DFT results

Crystal & Symmetry & System & Functional & Result \\
\hline
GaB$_2$P$_3$ & P3m1, #156 & -0.8% biaxial strain parallel to (0001) & r2SCANh & calculated minimum vertical band gap 2.163 eV; strain energy 1.884 meV per atom; average in-plane stress (tensile positive) -2.566 GPa \\
VAg$_3$SSe$_3$ & R3m, #160 & - & GGA-PBEsol & calculated minimum vertical band gap 0.857 eV \\
NaLa2CsTe4 & P2/m & - & GW (G₀W₀@PBE) & calculated minimum vertical band gap 2.299 eV \\
AlGaAsSb & R3m, #160 & -2% biaxial strain parallel to (0001) & N12-SX & calculated minimum vertical band gap 0.338 eV \\
CuKS & Cmcm, #63 & - & WC & calculated minimum vertical band gap 0.731 eV \\
Mg$_3$Cd$_2$S$_2$Te$_3$ & R3m, #160 & +2% biaxial strain parallel to (0001) & AM05 & calculated minimum vertical band gap 0.795 eV \\
Ti$_2$HfS$_6$ & R-3, #148 & - & mTASK & calculated minimum vertical band gap 1.508 eV \\
LiSr2CuO4 & P4/mmm & - & HSE & calculated minimum vertical band gap 2.305 eV \\